First-principles data

Q: What does PBE0-D3(BJ)//ωB97X-D3(BJ) give for the gas-phase dissociative ionization e⁻ + Ga(allyl)3 → Ga(allyl)2⁺ + allyl + 2 e⁻ (remark: not checked against measurements)?
A: The thermodynamic threshold (T = 0 K) is 8.26 eV.

Task: estimate the B2GP-PLYP-D3(BJ)//ωB97X-D3(BJ) result for dissociative electron ionisation of an isolated SnI3 molecule giving neutral SnI2, I⁺ and 2 outgoing electrons (remark: not checked against measurements).
Answer: thermodynamic threshold (T = 0 K) 11.30 eV

Q: What does B2GP-PLYP-D3(BJ)//ωB97X-D3(BJ) give for gas-phase negative ion formation via e⁻ + SiH2(OH) → SiH(OH) + H⁻ (remark: not checked against measurements)?
A: The thermodynamic threshold (T = 0 K) is 1.86 eV.

Q: What does CCSD(T)//ωB97X-D3(BJ) give for the gas-phase dissociative ionization e⁻ + ZnH(SiMe3) → ZnH + SiMe3⁺ + 2 e⁻ (remark: not checked against measurements)?
A: The thermodynamic threshold (T = 0 K) is 9.27 eV.

Task: estimate the PBE0-D3(BJ)//ωB97X-D3(BJ) result for dissociative electron ionisation of an isolated AlHF2 molecule giving neutral AlF2, H⁺ and 2 outgoing electrons (remark: not checked against measurements).
Answer: thermodynamic threshold (T = 0 K) 17.07 eV

Task: estimate the PBE0-D3(BJ)//ωB97X-D3(BJ) result for the gas-phase electron-impact dissociative ionization Bi(OH)3 + e⁻ → OH⁺ + Bi(OH)2 + 2e⁻ (remark: not checked against measurements).
Answer: thermodynamic threshold (T = 0 K) 16.24 eV

Task: estimate the ωB97M-V//ωB97X-D3(BJ) result for the gas-phase ion-pair formation e⁻ + GeEtCl3 → GeEtCl2⁺ + Cl⁻ + e⁻ (remark: not checked against measurements).
Answer: thermodynamic threshold (T = 0 K) 7.95 eV

Q: What does PBE0-D3(BJ)//ωB97X-D3(BJ) give for the gas-phase ion-pair formation e⁻ + Ta(NtBu)(NMe2)2 → Ta(NMe2)2⁺ + NtBu⁻ + e⁻ (remark: not checked against measurements; a ground state's spin is unsure)?
A: The thermodynamic threshold (T = 0 K) is 11.29 eV.

Task: estimate the ωB97M-V//ωB97X-D3(BJ) result for the gas-phase ion-pair formation e⁻ + n-C3F7I → CF2ICF2⁻ (as loosely held pieces) + CF3⁺ + e⁻ (parent molecule: heptafluoro-1-iodopropane) (remark: not checked against measurements).
Answer: thermodynamic threshold (T = 0 K) 9.66 eV

Q: What does B2GP-PLYP-D3(BJ)//ωB97X-D3(BJ) give for the electron-impact fragmentation of CCl2Br gas into the cation CClBr⁺ and the atomic anion Cl⁻ (remark: not checked against measurements)?
A: The thermodynamic threshold (T = 0 K) is 8.25 eV.

Q: What does B2GP-PLYP-D3(BJ)//ωB97X-D3(BJ) give for gas-phase negative ion formation via e⁻ + CHF2Br → CHF2 + Br⁻ (remark: not checked against measurements)?
A: The thermodynamic threshold (T = 0 K) is -0.40 eV.

Task: estimate the r²SCAN-D4//ωB97X-D3(BJ) result for the gas-phase dissociative ionization e⁻ + Sn(OH)(Me-amd) → Sn(OH) + Me-amd⁺ (rearranged) + 2 e⁻ (Me-amd: N,N'-dimethylacetamidinato) (remark: not checked against measurements).
Answer: thermodynamic threshold (T = 0 K) 11.61 eV

Task: estimate the r²SCAN-D4//ωB97X-D3(BJ) result for the gas-phase dissociative electron attachment e⁻ + GaMe3(C2H4) → GaMe3⁻ + C2H4 (remark: not checked against measurements).
Answer: thermodynamic threshold (T = 0 K) 0.29 eV

Q: What does PBE0-D3(BJ)//ωB97X-D3(BJ) give for the gas-phase dissociative electron attachment e⁻ + SiPh(OMe)3 → SiPh(OMe)2⁻ + OCH3 (remark: not checked against measurements)?
A: The thermodynamic threshold (T = 0 K) is 3.60 eV.

Q: What does CCSD(T)//ωB97X-D3(BJ) give for dissociative electron ionisation of an isolated AlHCl molecule giving neutral AlH, Cl⁺ and 2 outgoing electrons (remark: not checked against measurements)?
A: The thermodynamic threshold (T = 0 K) is 16.49 eV.

Task: estimate the r²SCAN-D4//ωB97X-D3(BJ) result for the gas-phase dissociative ionization e⁻ + nBuNH2 → CH3CH2CH2CHNH2 + H⁺ + 2 e⁻ (parent molecule: butylamine).
Answer: thermodynamic threshold (T = 0 K) 17.26 eV

Task: estimate the B2GP-PLYP-D3(BJ)//ωB97X-D3(BJ) result for the gas-phase dissociative electron attachment e⁻ + MoCp(CO)2 → MoCp(CO)⁻ + CO (remark: not checked against measurements; a ground state's spin is unsure).
Answer: thermodynamic threshold (T = 0 K) 1.57 eV

Q: What does B2GP-PLYP-D3(BJ)//ωB97X-D3(BJ) give for the reaction FeBr2(CO)2(g) + e⁻ → FeBr(CO)2⁺(g) + Br(g) + 2e⁻ (remark: not checked against measurements)?
A: The thermodynamic threshold (T = 0 K) is 10.50 eV.

Task: estimate the r²SCAN-D4//ωB97X-D3(BJ) result for the gas-phase dissociative ionization e⁻ + Hf(SiMe3)Cl3 → HfCl3 + SiMe3⁺ + 2 e⁻ (remark: not checked against measurements).
Answer: thermodynamic threshold (T = 0 K) 8.82 eV

Task: estimate the r²SCAN-D4//ωB97X-D3(BJ) result for gas-phase negative ion formation via e⁻ + MoO2HCl → Mo(O)HCl⁻ + O (remark: not checked against measurements).
Answer: thermodynamic threshold (T = 0 K) 5.02 eV

Task: estimate the ωB97M-V//ωB97X-D3(BJ) result for the gas-phase dissociative ionization e⁻ + SiH2(NiPr2) → SiH(NiPr2)⁺ + H + 2 e⁻ (remark: not checked against measurements).
Answer: thermodynamic threshold (T = 0 K) 9.77 eV

Q: What does ωB97M-V//ωB97X-D3(BJ) give for the gas-phase dissociative ionization e⁻ + Ta(NtBu)(OH) → Ta(NtBu) + OH⁺ + 2 e⁻ (remark: not checked against measurements; spin-contaminated)?
A: The thermodynamic threshold (T = 0 K) is 18.10 eV.

Task: estimate the r²SCAN-D4//ωB97X-D3(BJ) result for the gas-phase dissociative ionization e⁻ + AlPhCl → AlCl⁺ + Ph + 2 e⁻ (remark: not checked against measurements).
Answer: thermodynamic threshold (T = 0 K) 10.97 eV

Q: What does B2GP-PLYP-D3(BJ)//ωB97X-D3(BJ) give for the gas-phase dissociative ionization e⁻ + ZrCl(NMe2) → ZrCl⁺ + NMe2 + 2 e⁻ (remark: not checked against measurements; a ground state's spin is unsure)?
A: The thermodynamic threshold (T = 0 K) is 10.64 eV.

Q: What does ωB97M-V//ωB97X-D3(BJ) give for dissociative electron ionisation of an isolated SnCl3 molecule giving neutral SnCl2, Cl⁺ and 2 outgoing electrons (remark: not checked against measurements)?
A: The thermodynamic threshold (T = 0 K) is 14.83 eV.

Task: estimate the B2GP-PLYP-D3(BJ)//ωB97X-D3(BJ) result for the electron-impact fragmentation of SiHF2Br gas into the cation SiHF2⁺ and the atomic anion Br⁻ (remark: not checked against measurements).
Answer: thermodynamic threshold (T = 0 K) 9.28 eV

Q: What does CCSD(T)//ωB97X-D3(BJ) give for dissociative electron ionisation of an isolated NHCl molecule giving neutral NCl, H⁺ and 2 outgoing electrons (remark: not checked against measurements)?
A: The thermodynamic threshold (T = 0 K) is 16.89 eV.

Q: What does PBE0-D3(BJ)//ωB97X-D3(BJ) give for the gas-phase dissociative ionization e⁻ + AlMe2(GeH3) → AlMe2 + GeH3⁺ + 2 e⁻ (remark: not checked against measurements)?
A: The thermodynamic threshold (T = 0 K) is 10.92 eV.

Task: estimate the r²SCAN-D4//ωB97X-D3(BJ) result for gas-phase negative ion formation via e⁻ + CF3SO3H → CF3SO3⁻ + H (parent molecule: trifluoromethanesulfonic acid) (remark: not checked against measurements).
Answer: thermodynamic threshold (T = 0 K) -0.62 eV

Task: estimate the ωB97M-V//ωB97X-D3(BJ) result for the gas-phase dissociative ionization e⁻ + Ge(OMe)2 → Ge(OMe) + OCH3⁺ (rearranged) + 2 e⁻ (remark: not checked against measurements).
Answer: thermodynamic threshold (T = 0 K) 11.09 eV

Task: estimate the ωB97M-V//ωB97X-D3(BJ) result for the gas-phase ion-pair formation e⁻ + SnH2Et2 → SnHEt2⁺ + H⁻ + e⁻ (remark: not checked against measurements).
Answer: thermodynamic threshold (T = 0 K) 8.95 eV

Task: estimate the r²SCAN-D4//ωB97X-D3(BJ) result for the gas-phase dissociative electron attachment e⁻ + RuCp2 → RuCp⁻ + Cp (remark: not checked against measurements; a ground state's spin is unsure).
Answer: thermodynamic threshold (T = 0 K) 5.16 eV